Computed values

Calculations on an In atom (bonded to 6 O; 3.74 Å from the defect) at an O vacancy holding two H (charge +2; as one H on metal and a hydroxyl; the missing O was bonded to 2 In, 1 Ga and 1 Zn; nearest metals In at 2.0 Å, In at 2.2 Å, Ga at 2.2 Å, Zn at 2.9 Å and Ga at 3.4 Å) in amorphous In-Ga-Zn oxide (In:Ga:Zn = 3:1:2) with DFT-r2SCAN (remark: not checked against measurements; a learned potential made the glass; without the cell's charged background, about 0.2 eV higher per unit of positive charge; with the core hole its sign may differ) yield an In 1s binding energy shift without final-state effects, relative to the In average in the defect-free film of 0.16 eV and an initial-state indium 1s core-electron binding energy minus that of the same atom without the defect of 0.16 eV. Calculations on an In atom (bonded to 4 O; to 5 O without the defect; 2.62 Å from the defect) at an O vacancy holding one H (charge -1; as H on metal; the missing O was bonded to 3 In; nearest metals In at 2.0 Å, In at 2.6 Å, In at 2.9 Å, Zn at 3.1 Å and In at 3.6 Å) in amorphous InGaZnO4 of low density (4.75 g/cm³) with DFT-r2SCAN (remark: not checked against measurements; a learned potential made the glass; metals trap two of the electrons, and in HSE06 such forms are almost never as stable as charge +1; without the cell's charged background, about 0.2 eV higher per unit of positive charge; with the core hole its sign may differ) yield an In 1s binding energy shift without final-state effects, relative to the In average in the defect-free film of 0.65 eV and an initial-state indium 1s core-electron binding energy minus that of the same atom without the defect of 0.62 eV. Calculations on an In atom (bonded to 5 O; 3.23 Å from the defect) at an O vacancy holding one H (charge +1; as H on metal; the missing O was bonded to 2 In and 2 Zn; nearest metals In at 1.9 Å, Zn at 1.9 Å, In at 2.4 Å, Zn at 2.4 Å and Zn at 3.7 Å) in amorphous In-Ga-Zn oxide (In:Ga:Zn = 2:1:3) with DFT-r2SCAN (remark: not checked against measurements; a learned potential made the glass; without the cell's charged background, about 0.2 eV higher per unit of positive charge; with the core hole its sign may differ) yield an In 1s binding energy shift without final-state effects, relative to the In average in the defect-free film of 0.16 eV and an initial-state indium 1s core-electron binding energy minus that of the same atom without the defect of -0.15 eV. Calculations on an In atom (bonded to 6 O; 3.26 Å from the defect) at an O vacancy (charge +2; the missing O was bonded to 1 In and 2 Ga; nearest metals Ga at 2.1 Å, In at 2.4 Å, Ga at 2.6 Å, In at 3.3 Å and In at 3.3 Å) in a-In-Ga-O (cation ratio In:Ga = 2:1) with DFT-r2SCAN (remark: not checked against measurements; a learned potential made the glass; without the cell's charged background, about 0.2 eV higher per unit of positive charge; with the core hole its sign may differ) yield an In 1s binding energy shift without final-state effects, relative to the In average in the defect-free film of 0.56 eV and an initial-state indium 1s core-electron binding energy minus that of the same atom without the defect of -0.01 eV. Calculations on an In atom (bonded to 5 O; 3.85 Å from the defect) at interstitial H (charge -1; as H on metal; nearest metals Ga at 1.6 Å, Ga at 2.0 Å, Ga at 2.8 Å, In at 3.2 Å and In at 3.2 Å) in amorphous In-Ga oxide (In:Ga = 1:1) with DFT-r2SCAN (remark: not checked against measurements; a learned potential made the glass; usually not the lowest form at this charge; without the cell's charged background, about 0.2 eV higher per unit of positive charge; with the core hole its sign may differ) yield an In 1s binding energy shift without final-state effects, relative to the In average in the defect-free film of 0.21 eV and an initial-state indium 1s core-electron binding energy minus that of the same atom without the defect of 0.01 eV. Calculations on an In atom (bonded to 6 O; 3.94 Å from the defect) at an O vacancy holding two H (charge +2; as one H on metal and a hydroxyl; the missing O was bonded to 3 In and 1 Zn; nearest metals Zn at 1.9 Å, In at 2.1 Å, In at 2.2 Å, In at 2.4 Å and In at 3.6 Å) in amorphous In-Ga-Zn-O (In:Ga:Zn = 4:1:1) with DFT-r2SCAN (remark: not checked against measurements; a learned potential made the glass; without the cell's charged background, about 0.2 eV higher per unit of positive charge; with the core hole its sign may differ) yield an In 1s binding energy shift without final-state effects, relative to the In average in the defect-free film of -0.05 eV and an initial-state indium 1s core-electron binding energy minus that of the same atom without the defect of 0.17 eV. With DFT-r2SCAN, we obtain for an In atom (neighbours O at 2.10, 2.16, 2.17 and 2.36 Å; H at 1.85 Å; nearest metal Zn at 2.96 Å; 1.85 Å from the defect) at an O vacancy holding one H (charge -1; as H on metal; the missing O was bonded to 3 In and 1 Zn; nearest metals In at 1.7 Å, In at 2.0 Å, In at 2.3 Å, In at 3.5 Å and In at 3.9 Å) in amorphous In-Ga-Zn-O (In:Ga:Zn = 10:1:1) (remark: not checked against measurements; a learned potential made the glass; it may ionize in a larger cell; metals trap two of the electrons, and in HSE06 such forms are almost never as stable as charge +1; without the cell's charged background, about 0.2 eV higher per unit of positive charge; with the core hole its sign may differ) an In 1s binding energy shift without final-state effects, relative to the In average in the defect-free film of 0.40 eV and an initial-state indium 1s core-electron binding energy minus that of the same atom without the defect of 0.47 eV. With DFT-r2SCAN, we obtain for an In atom (bonded to 5 O; 3.87 Å from the defect) at an O vacancy holding one H (charge -1; as H on metal; the missing O was bonded to 3 In and 1 Zn; nearest metals In at 1.8 Å, In at 2.0 Å, Zn at 2.1 Å, In at 3.2 Å and In at 3.4 Å) in a-In-Zn-O (cation ratio In:Zn = 2:1) (remark: not checked against measurements; a learned potential made the glass; it may ionize in a larger cell; metals trap two of the electrons, and in HSE06 such forms are almost never as stable as charge +1; includes a lasting rearrangement of the glass; without the cell's charged background, about 0.2 eV higher per unit of positive charge; with the core hole its sign may differ) an In 1s binding energy shift without final-state effects, relative to the In average in the defect-free film of 0.31 eV and an initial-state indium 1s core-electron binding energy minus that of the same atom without the defect of 0.18 eV. With DFT-r2SCAN, we obtain for an In atom (neighbours O at 1.99, 2.02, 2.09 and 2.16 Å; nearest metal In at 3.04 Å; 2.07 Å from the defect) at an O vacancy (charge +2; the missing O was bonded to 4 In; nearest metals In at 2.1 Å, In at 2.3 Å, In at 2.3 Å, In at 2.6 Å and Zn at 3.0 Å) in a-In-Zn-O (cation ratio In:Zn = 1:1) (remark: not checked against measurements; a learned potential made the glass; without the cell's charged background, about 0.2 eV higher per unit of positive charge; with the core hole its sign may differ) an In 1s binding energy shift without final-state effects, relative to the In average in the defect-free film of 0.26 eV and an initial-state indium 1s core-electron binding energy minus that of the same atom without the defect of 0.51 eV. With DFT-r2SCAN, we obtain for an In atom (bonded to 5 O; 2.86 Å from the defect) at an O vacancy (charge 0; the missing O was bonded to 2 In and 2 Ga; nearest metals In at 1.9 Å, Ga at 2.2 Å, In at 2.3 Å, Ga at 2.4 Å and In at 2.9 Å) in amorphous In-Ga-Zn-O (In:Ga:Zn = 3:2:1) (remark: not checked against measurements; a learned potential made the glass; with the core hole its sign may differ) an In 1s binding energy shift without final-state effects, relative to the In average in the defect-free film of 0.25 eV and an initial-state indium 1s core-electron binding energy minus that of the same atom without the defect of -0.05 eV. With DFT-r2SCAN, we obtain for an In atom (neighbours O at 2.05, 2.21, 2.24 and 2.30 Å; H at 1.72 Å; nearest metal Zn at 3.02 Å; 1.72 Å from the defect) at an O vacancy holding two H (charge 0; as two H on metals; the missing O was bonded to 1 In, 1 Ga and 2 Zn; nearest metals Ga at 1.8 Å, Zn at 1.8 Å, Zn at 2.5 Å, In at 2.9 Å and Zn at 3.5 Å) in amorphous In-Ga-Zn oxide (In:Ga:Zn = 1:3:6) (remark: not checked against measurements; a learned potential made the glass; includes a lasting rearrangement of the glass; with the core hole its sign may differ) an In 1s binding energy shift without final-state effects, relative to the In average in the defect-free film of 0.36 eV and an initial-state indium 1s core-electron binding energy minus that of the same atom without the defect of 0.08 eV. With DFT-r2SCAN, we obtain for an In atom (bonded to 5 O; to 6 O without the defect; 3.20 Å from the defect) at interstitial H (charge -1; as a hydroxyl; nearest metals Zn at 2.6 Å, In at 2.8 Å, In at 2.9 Å, In at 3.1 Å and In at 3.1 Å) in amorphous In-Ga-Zn oxide (In:Ga:Zn = 5:1:3) (remark: not checked against measurements; a learned potential made the glass; metals trap two of the electrons, and in HSE06 such forms are almost never as stable as charge +1; includes a lasting rearrangement of the glass; without the cell's charged background, about 0.2 eV higher per unit of positive charge; with the core hole its sign may differ) an In 1s binding energy shift without final-state effects, relative to the In average in the defect-free film of -0.28 eV and an initial-state indium 1s core-electron binding energy minus that of the same atom without the defect of -0.33 eV. Calculations on an In atom (with a share of the trapped electrons; neighbours O at 2.10, 2.13 and 2.23 Å; nearest metal Zn at 2.61 Å; 4.19 Å from the defect) at an O vacancy holding one H (charge -1; as H on metal; the missing O was bonded to 3 In and 1 Zn; nearest metals In at 2.2 Å, In at 2.2 Å, Zn at 2.3 Å, In at 2.3 Å and Ga at 3.2 Å) in amorphous In-Ga-Zn-O (In:Ga:Zn = 4:2:3) with DFT-r2SCAN (remark: not checked against measurements; a learned potential made the glass; it may ionize in a larger cell; metals trap two of the electrons, and in HSE06 such forms are almost never as stable as charge +1; without the cell's charged background, about 0.2 eV higher per unit of positive charge; with the core hole its sign may differ) yield an In 1s binding energy shift without final-state effects, relative to the In average in the defect-free film of -0.20 eV and an initial-state indium 1s core-electron binding energy minus that of the same atom without the defect of 0.02 eV. Calculations on an In atom (bonded to 5 O; to 6 O without the defect; 2.41 Å from the defect) at an O vacancy (charge +2; the missing O was bonded to 2 In and 1 Zn; nearest metals In at 2.2 Å, Zn at 2.4 Å, In at 2.4 Å, In at 3.1 Å and Zn at 3.2 Å) in amorphous In-Ga-Zn-O (In:Ga:Zn = 2:1:1) with DFT-r2SCAN (remark: not checked against measurements; a learned potential made the glass; without the cell's charged background, about 0.2 eV higher per unit of positive charge; with the core hole its sign may differ) yield an In 1s binding energy shift without final-state effects, relative to the In average in the defect-free film of -0.07 eV and an initial-state indium 1s core-electron binding energy minus that of the same atom without the defect of 0.19 eV. With DFT-r2SCAN, we obtain for an In atom (bonded to 6 O; 3.55 Å from the defect) at an O vacancy (charge +2; the missing O was bonded to 1 In and 2 Ga; nearest metals Ga at 2.1 Å, In at 2.3 Å, Ga at 2.8 Å, In at 3.4 Å and Ga at 3.4 Å) in a-In-Ga-O (cation ratio In:Ga = 3:1) (remark: not checked against measurements; a learned potential made the glass; includes a lasting rearrangement of the glass; without the cell's charged background, about 0.2 eV higher per unit of positive charge; with the core hole its sign may differ) an In 1s binding energy shift without final-state effects, relative to the In average in the defect-free film of 0.58 eV and an initial-state indium 1s core-electron binding energy minus that of the same atom without the defect of 0.02 eV. With DFT-r2SCAN, we obtain for an In atom (bonded to 6 O; 2.62 Å from the defect) at an O vacancy holding two H (charge +2; as one H on metal and a hydroxyl; the missing O was bonded to 4 In; nearest metals In at 2.0 Å, In at 2.3 Å, In at 2.4 Å, In at 3.0 Å and In at 3.7 Å) in In₂O₃ with an amorphous structure (remark: not checked against measurements; a learned potential made the glass; without the cell's charged background, about 0.2 eV higher per unit of positive charge; with the core hole its sign may differ) an In 1s binding energy shift without final-state effects, relative to the In average in the defect-free film of 0.39 eV and an initial-state indium 1s core-electron binding energy minus that of the same atom without the defect of 0.39 eV.